Computed values

r2SCAN+rVV10 run on fluorinated β-Ga2O3(010), with 11.6 F per nm², reaction Ga(tfac)2* + F* + Htfac(g) → Ga(tfac)3* + HF(g) (tfac = trifluoroacetylacetonate) at a top Ga atom (originally bonded to 3 F and 2 O), 1.37 nm² cell (remark: not checked against measurements; a state may be metastable; crowded by its periodic images; the surface is metastable, as it has a lower form) finished: energy of reaction for ligand uptake = 0.83 eV
r2SCAN on HSE06 geometries run on alpha-alumina, C–Mg complex (C_{O}–Mg_{Al}), charge 0, spin 1/2, about C1 symmetry, nucleus: Al with 5 O at 1.85 to 1.98 Å and 1 C at 2.05 Å, 2.05 Å from the atom with the most spin (remark: the isotropic part lacks core polarization) finished: isotropic component of the aluminum-27 hyperfine interaction = 45.0 MHz, ²⁷Al anisotropic hyperfine constant b (A∥ = a + 2b) = 6.99 MHz
RPBE ΔSCF on r2SCAN+rVV10 geometries run on Mo(110) slab with a p(2×1) array of O adatoms in threefold-coordinated hollows (½ monolayer), C atom (in C3H9Si; bonded to 3 H and Si; one of 3 alike) of the adsorbed product of the step SiMe3(NMe2) → SiMe3* + NMe2*, adsorption density 0.89 nm⁻² (remark: not checked against measurements; the product may have lower forms; the hole is probably overscreened in this small cell) finished: core-level C 1s binding-energy shift (relative to C bonded to 3 H and Si in gaseous SiMe3(NMe2), after adding the adsorbate-free surface's work function) = -0.30 eV
r2SCAN run on amorphous Ga-Zn oxide (Ga:Zn = 1:5), O atom (neighbours Ga at 1.83 Å (which has 3 O), Zn at 1.95 Å (4 O), Zn at 1.99 Å (4 O); 2.48 Å from the defect) at an O vacancy holding one H (charge 0; as H on metal; the missing O was bonded to 1 Ga and 2 Zn; nearest metals Zn at 1.8 Å, Zn at 2.1 Å, Zn at 2.7 Å, Ga at 2.7 Å and Zn at 2.8 Å) (remark: not checked against measurements; a learned potential made the glass; this form is never the stable one in HSE06) finished: ¹⁷O isotropic hfcc = -83.0 MHz, principal ¹⁷O hyperfine coupling constant of smallest magnitude = -60.0 MHz, intermediate-magnitude principal component of the oxygen-17 hyperfine interaction = -60.0 MHz, largest-magnitude principal value of the ¹⁷O hyperfine tensor = -128 MHz
ωB97M-V//ωB97X-D3(BJ) run on product complex for the gas-phase abstraction reaction W(CH₃)₆ + NH₂ → W(CH₂)(CH₃)₅ + NH₃, in the doublet electronic state (remark: not checked against measurements) finished: relative enthalpy at 298 K (vs. separated reactants) = -85.9 kJ mol⁻¹
r2SCAN run on rhodium (space group No. 225), compressive loading in the [110] direction, uniaxial stress state (remark: not checked against measurements; approximate; only a few wavevectors were tested) finished: σ_true at first loss of stability (by phonon softening) = 75.9 GPa, compressive ε_eng at instability onset = 10.8 %
ωB97M-V//r2SCAN+rVV10 run on MoCl5 adsorbed on Si(100)-(2×1), with one F on each dimer atom, coverage 0.85 per nm², reacted: split into MoCl4 (on Si) and Cl (on Si), 1 Mo-Cl bond opened (remark: not checked against measurements; other products may be lower) finished: E_ads for reactive adsorption from the gas phase (negative if exothermic) = -1.12 eV
DD-RSH-CAM + a hydrogenic model with r2SCAN's band mass run on clausthalite (lead selenide), substitutional P impurity at the Pb site (remark: spin-orbit coupling matters here, and is left out; this method missed its lab check) finished: (1+/0) charge transition level above the VBM = 0.54 eV, (1+/0) charge transition level below the CBM = 0.00 eV
HSE06 run on 4H-silicon carbide (space group No. 186), Ti–C complex (Ti_{Si}–Cᵢ), 4H polytype, charge -1, spin 1/2, on the quasi-cubic site of Si, about Cs symmetry, nucleus: Ti with 5 C at 1.91 to 2.09 Å, part of the defect, 1.91 Å from the atom with the most spin (remark: transition-metal guests' couplings missed their lab check; the orbital term is left out, and may be large) finished: ⁴⁷Ti anisotropic hyperfine coupling b (A∥ = a + 2b) = 2.17 MHz
RPBE run on C-doped Σ3 (112)[11̄0] symmetric tilt grain boundary of fcc Ir, segregant areal density 1.38 nm^-2 (remark: the same calculation in r2SCAN missed its lab check) finished: strongest-binding-site segregation energy, relative to the most stable site in bulk Ir (negative if bound) = -0.92 eV
harmonic transition-state theory on optB88-vdW//rev-vdW-DF2 run on elementary step cyclo[CH₂CH₂CH₂CH₂CH]_ads → cyclo[CH₂CH₂CH₂CHCH]_ads + H_ads at the Al-terminated Ni₂Al₃(101̄1) surface (remark: the same calculation in rev-vdW-DF2 missed its lab check on barriers) finished: log₁₀ of the forward rate constant kf (s⁻¹) at 200 °C = 2.8, log₁₀ of the forward rate constant kf (s⁻¹) at 300 °C = 4.7, log₁₀ of the forward rate constant kf (s⁻¹) at 400 °C = 5.9, log10 of the site-normalized backward rate constant in s⁻¹ at unit coverages, 300 °C = 1.2
r2SCAN on r2SCAN+rVV10 geometries run on a free-standing (111) film of 5 cation layers cut from non-polar orthorhombic (Pbcn) Hf0.5Zr0.5O2, indexed on a 4.9 × 5.7 × 5.2 Å cell, Hf and Zr in alternate planes, with 2 H2O taken up on each face per 48 Å² cell (remark: the same calculation in r2SCAN+rVV10 missed its lab check; the bare film is only metastable; it may have no barrier to the lower form; only metastable) finished: energy of adsorption on the initially bare film, per H₂O (negative when energetically favoured) = -1.759 eV
optB88-vdW//rev-vdW-DF2 run on Cu(cyclo[CH2CH2CHCHCH2CHCHCH])(hfac) adsorbed on Al/Cu-terminated θ-CuAl2(101), hfac: hexafluoroacetylacetonate (remark: the same calculation in rev-vdW-DF2 missed its lab check; a bond is so stretched that an adsorbate may be little more than its pieces) finished: formation energy relative to Cu(s), CH₄(g), H₂O(g), HF(g) and H₂(g) = 15.23 eV
r2SCAN run on A-type lanthanum oxide, Si–Sr complex (Si_{La}–Sr_{La}), 0 charge state, slightly distorted from Cs to C1 symmetry finished: average distance between the defect Si atom and 4 neighboring O atoms = 1.656 Å, total spin magnetic moment = 0 Bohr magnetons
PBEsol + non-self-consistent spin-orbit coupling on rescaled r2SCAN geometries run on palladium monosilicide (space group No. 62), freestanding [100]-oriented nanowire, 0.64 nm in diameter,, Pd₆Si₆ per period, 12 atoms in total finished: DOS at EF = 0.568 states/(eV atom)
HSE06 on r2SCAN geometries run on amorphous In-Ga-O with In:Ga = 3:1, O atom (bonded to 2 In and 1 Ga; 3.42 Å from the defect) at interstitial H (charge +1; as a hydroxyl; nearest metals In at 2.5 Å, In at 2.7 Å, In at 2.9 Å, In at 3.0 Å and In at 3.1 Å) (remark: such values missed their lab check; a learned potential made the glass) finished: oxygen-17 quadrupolar coupling C_Q = 4.70 MHz
HSE06 on r2SCAN geometries run on amorphous In-Ga-O with In:Ga = 1:1, O atom (neighbours In at 2.08 Å (which has 5 O), In at 2.10 Å (6 O), In at 2.13 Å (5 O); 2.38 Å from the defect) at an O vacancy (charge +2; the missing O was bonded to 3 In and 1 Ga; nearest metals In at 2.1 Å, Ga at 2.2 Å, In at 2.3 Å, In at 2.6 Å and Ga at 3.4 Å) (remark: such values missed their lab check; a learned potential made the glass) finished: oxygen-17 quadrupolar coupling C_Q = 3.33 MHz, asymmetry ηQ of the quadrupole coupling tensor = 0.35
r2SCAN+rVV10 with HSE06 band edges run on wurtzite cadmium sulfide, Mn interstitial, Δμi = 0 for all elements, relative to the elemental phases (remark: a lower state may be missing; not checked against measurements) finished: defect formation energy at mid-gap = -0.02 eV, favored charge state for the Fermi level at the gap center = 2 e
r2SCAN run on HfO2 (space group Pca21), interstitial O next to interstitial O, charge 0, at a 3-fold site of O, C1 symmetry, atom: the other of the defect's two O, with 1 O and 3 Hf as neighbours finished: on-site force constant along the stiffest axis (all other atoms fixed) = 29.6 eV/Å², second-largest eigenvalue of the single-atom Hessian (all other atoms frozen) = 18.6 eV/Å², on-site force constant along the softest direction (all other atoms fixed) = 5.60 eV/Å²
r2SCAN+rVV10 run on aniline adsorbed on bare rutile GeO2(110), 0.93 intact molecules per nm² finished: minimum N-Ge distance between adsorbate N and surface Ge = 2.08 Å, shortest hydrogen bond donated by the adsorbate's N-H group, H···O distance = 1.96 Å, largest change in d(C–N) from the free to the adsorbed molecule = 0.060 Å, largest change in d(N–H) from the free to the adsorbed molecule = 0.029 Å, largest Δr(C–C) upon adsorption = -0.013 Å
PBE0-D3(BJ)//ωB97X-D3(BJ) run on gas-phase reaction between WO₂Cl₂ and GeH₃ yielding WO₂Cl and GeH₃Cl by abstraction (remark: the same calculation in ωB97M-V missed its lab check on activation energies; the saddle lies below the separated products; strong spin-orbit coupling is left out) finished: enthalpic barrier at 298 K from infinitely separated reactants along the doublet reaction path = 7.1 kJ mol⁻¹
LC-ωPBE-D3(BJ)/SMD//B3LYP-D4 run on hydrolytic scission of the Si–O linkage of Si(NH₂)₃-OSiH₃, a molecular model of silicon oxynitride, facilitated by NH₃ in aqueous medium, 3 added explicit waters, c(etchant) = 1 mol/L, along the associative path (remark: this method missed its lab check; probably overstates the barrier, as another protonated group would leave first) finished: free energy of activation ΔG_act (25 °C, max. rise from reactants or any prior minimum, even off-path) = 78.4 kJ mol⁻¹, common logarithm of the transition-state theory (TST) rate per bond per second in 1 molar etchant at 25 °C = -0.9
CCSD(T) with measured sublimation enthalpies and rev-vdW-DF2's formation energy of the solid run on the reaction WOCl4(g) + 3 SiH3N(CH3)2(g) → WSi2(s) + SiCl4(g) + 2 CH3NCH2(g) + HCN(g) + CO(g) + 8 H2(g) finished: ΔHr at 298 K = 1.89 eV
r2SCAN-D4/SMD//B3LYP-D4 with 12 explicit outer waters run on aqueous-phase ligand exchange [Al(C₂H₄NO₂)₂(H₂O)₂]⁺ + C₂H₄NO₂⁻ → [Al(C₂H₄NO₂)₃] + 2 H₂O, ligand, in any protonation state: glycinate (remark: the same calculation in ωB97M-V/SMD missed its lab check; the method's mean absolute error on like measurements is 2.9 log units) finished: log₁₀ K_bind (25 °C) = 1.8
HSE06 on r2SCAN geometries run on amorphous In-Ga-Zn-O (In:Ga:Zn = 1:2:1), In atom (bonded to 5 O; 3.64 Å from the defect) at interstitial H (charge -1; as H on metal; nearest metals Ga at 1.6 Å, Zn at 2.2 Å, Zn at 2.6 Å, Ga at 3.1 Å and Ga at 3.2 Å) (remark: such values missed their lab check, which had only other elements; a learned potential made the glass; usually not the lowest form at this charge; includes a lasting rearrangement of the glass) finished: ¹¹⁵In quadrupolar coupling constant C_Q = -92 MHz
RPBE//rev-vdW-DF2 run on reaction ScBr3* + SiH3* → ScBr2* + SiH3Br* on Sc/Si-terminated ScSi(010) (axes c < a < b) (remark: no saddle, and the path may rise further) finished: activation energy along the proposed path, from separately adsorbed reactants = 2.14 eV
r2SCAN run on iridium oxide (space group No. 136), Mo dissolved, chemical-potential range limited by precipitation of the pure elements or by vacancies forming spontaneously, without other compounds as competing phases (remark: not checked against measurements) finished: equilibrium interstitial diffusion activation energy Q in the Ir-rich limit, measured from its lowest-energy site = 5.88 eV, equilibrium interstitial diffusion activation energy Q in the O-rich limit, measured from its lowest-energy site = 8.74 eV
PBEsol on rescaled r2SCAN geometries run on excess fluorine atom in a-W₂N, one cell, most stable site, distances to neighboring W atoms 2.14, 2.19, 2.46 and 2.70 Å, without ZPE correction (remark: not checked against measurements; a cell of the glass isn't fully settled; a most stable site has a host atom moved to another place, and a lower one may have been missed; a learned potential made the glass) finished: absorption energy per atom at the most stable site relative to F₂ gas = -3.11 eV
r2SCAN ΔSCF on r2SCAN+rVV10 geometries run on bare C54-TiSi2(001), C atom (bonded to 2 F, and to 2 Si and 2 Ti of the surface) of intact adsorbed CF2, coverage 0.64 per nm² (remark: its lab check passed, but had no case like this; the thin slab distorts; the surface is metastable, as it has a lower form; at best metastable, as a reacted form is lower) finished: C 1s BE (vs. EF, one-point calibration to experiment) = 287.21 eV
HSE06 run on Au on Si's site near the interface of pseudomorphic Si0.75Ge0.25 on Si(001), 2.1 Å into the Si0.75Ge0.25 from interface 1, at a site bonded to 4 Si (remark: one site in one model) finished: effective correlation energy U_eff at charge state 0 = 0.27 eV, effective correlation energy U_eff at charge state -1 = 0.58 eV
r2SCAN run on tantalum arsenide (space group No. 109), free-standing (001) slab, 2.34 nm thick,, 16-atomic-layer slab, asymmetrically terminated, topmost layer Ta, 300 K, J ∥ lower-σ in-plane <100> axis (remark: not checked against measurements; a lower magnetic state may have been missed; the relaxation wasn't fully converged; magnetic here, unlike the bulk, perhaps spuriously) finished: width-normalised ballistic conductance for a chemical potential shift of -0.2 eV = 8.32 G₀/nm, width-normalised ballistic conductance for a chemical potential shift of -0.1 eV = 6.76 G₀/nm, width-normalised ballistic conductance for a chemical potential shift of +0.1 eV = 4.68 G₀/nm, width-normalised ballistic conductance for a chemical potential shift of +0.2 eV = 4.31 G₀/nm
r2SCAN+rVV10 run on short-circuited Ir(110)/ZrO₂(001)/Ir(110) capacitor with a polar Pca2_1 film, 8 cation planes thick, fcc Ir strained to fit the film, abrupt single-domain model, polarization counted from cubic fluorite, polarized from bottom to top, with one O moved from the film's outermost layer into the electrode at the top interface, one per 80 Å², neutral cell, planes counted from the interface that the polarization points away from (remark: not checked against measurements; an electrode reconstructed; the defect may be spread over several sites) finished: layer-projected DOS at the Fermi energy, cation layer 1 = 0.042 per eV per cation, layer-projected DOS at the Fermi energy, cation layer 2 = 0.0032 per eV per cation, layer-projected DOS at the Fermi energy, cation layer 3 = 0.00017 per eV per cation, layer-projected DOS at the Fermi energy, cation layer 4 = 1.2e-05 per eV per cation, layer-projected DOS at the Fermi energy, cation layer 5 = 2.4e-05 per eV per cation, layer-projected DOS at the Fermi energy, cation layer 6 = 0.00030 per eV per cation